Simulation summary

crystal; system; method; remark; thermodynamically stable charge state for all Fermi levels in the gap of amorphous InGa3Zn2O8 [e]
interstitial H near the interface of amorphous Al2O3 on amorphous InGa3Zn2O8; 5.5 Å into the amorphous InGa3Zn2O8 from interface 2, bonded to 1 O at charge +1, bonded to 2 Ga at charge -1; DFT (r2SCAN); "one site in one model; shallow levels aren't counted"; 1
extra H atom at an interstitial site near the amorphous HfO2/amorphous InGa3Zn2O8 interface; 6.3 Å from interface 1 in a-InGa3Zn2O8, bonded to 1 O for q = +1 and to 1 Ga + 1 Zn for q = -1; DFT (r2SCAN); "one site in one model; shallow levels aren't counted; includes a wider rearrangement of the stack"; 1